First-principles data

alpha-aluminum(III) oxide (R3̄c), Ge_Al-v_O associate, charge 0, spin 1/2, about C1 symmetry, nucleus: O with 4 Al at 1.85 to 1.97 Å, 3.91 Å from the atom with the most spin; r2SCAN on HSE06 geometries; nuclear quadrupole coupling constant of ¹⁷O 2.52 MHz; ∫(ρ↑ − ρ↓) dV over the atom's Voronoi cell 0.041 electrons
α-quartz silicon(IV) oxide (P3₂21), point defect Nb_Si, charge 0, spin 1/2, about C2 symmetry, nucleus: O with 1 Si at 1.61 Å and 1 Nb at 1.89 Å, 1.89 Å from the atom with the most spin, mean of 2 alike; r2SCAN on HSE06 geometries; nuclear quadrupole coupling constant of ¹⁷O -2.89 MHz; ∫(ρ↑ − ρ↓) dV over the atom's Voronoi cell 0.058 electrons
HfO2 (Pca21), Si on Hf's site, charge -1, spin 1/2, about C1 symmetry, nucleus: O with 3 Hf at 2.08 to 2.14 Å, 2.6 Å from the atom with the most spin; r2SCAN on HSE06 geometries (remark: the electron may be partly the host's own); nuclear quadrupole coupling constant of ¹⁷O -1.21 MHz; ∫(ρ↑ − ρ↓) dV over the atom's Voronoi cell 0.049 electrons